With DFT-r2SCAN, we obtain for a molybdenum substitutional on hafnium in monoclinic hafnium oxide (P21/c) (net spin 2 μB at charge 0 and 3 μB at charge -1) (remark: the host also self-traps holes; such energies were too low in their lab check) a vertical emission energy for radiative capture of a hole by the defect in charge state -1 of 2.06 eV. With r²SCAN-D4//ωB97X-D3(BJ), we obtain for gaseous IrF2Cl2 (name: dichlorodifluoroiridium) (remark: not checked against measurements) a VEA of 3.86 eV, an EA_ad of 4.04 eV and an anion vertical electron detachment energy (VEDE) of 4.19 eV. With ωB97M-V//ωB97X-D3(BJ), we obtain for the gas-phase dissociative ionization e⁻ + Ta(O)Me → TaMe + O⁺ + 2 e⁻ (remark: not checked against measurements; spin-contaminated) a 0 K thermochemical threshold energy of 21.60 eV. Calculations on [Si(C2H4NO2)(OH)5]²⁻ + C2H5NO2 ⇌ [Si(C2H4NO2)2(OH)4]²⁻ + H2O in water (ligand, in any protonation state: glycinate) with PBE0-D3(BJ)/SMD//B3LYP-D4 with no outer waters (remark: not checked against measurements, and ωB97M-V/SMD's mean absolute error on binding constants is 8.1 log units) yield a log K at 25 °C of 3.0.